r²SCAN ΔSCF on r²SCAN+rVV10 geometries predicts that a surface Hf atom (bonded to 4 O and 3 Cl, and to F of the adsorbate; 2.0 Å below the adsorbate-free surface's top heavy atom) beside reacted HF (split into F (on Hf) and H (on Cl)) on chlorinated monoclinic HfO₂(1̄11), with 2.3 terminal Cl and 6.9 bridging Cl per nm² (surface coverage 0.76 nm⁻²) (remark: its lab check passed, but had no case like this; its calibration, in a metal, may not carry over; other products may be lower; less sure for a transition metal in a compound) has a binding energy Eb of the hafnium 4f7/2 level with respect to the vacuum level of the surface without adsorbates (calibrated to one measured line) of 23.53 eV.